- Al2BeSiN4 (space group I-42m), carriers: electrons: a thermal average over PBEsol's bands (fitted to HSE06's) n-type conductivity effective mass from HSE06 bands 0.369 m_0
- ZnBaO2 (space group P3_121), carriers: electrons: a thermal average over PBEsol's bands (fitted to HSE06's) n-type conductivity effective mass from HSE06 bands 0.398 m_0